Calculated properties

Compound & Symmetry & Method & Plasma frequency ω_p [eV] & rms electron speed at E_F [×10⁶ m/s] & Logarithmic average phonon frequency ω_log [meV] & λ-weighted rms phonon frequency √⟨ω²⟩ [meV] & Product λ⟨ω²⟩ of electron-phonon coupling strength and mean-square phonon energy [meV²] & Energy below which phonons contribute 50% of the EPC constant λ [meV] \\
\hline
tetragonal Al3Ru4Zr & P4/mmm, No. 123 & r²SCAN & 5.1 & 0.43 & 20 & 23 & 170 & 19 \\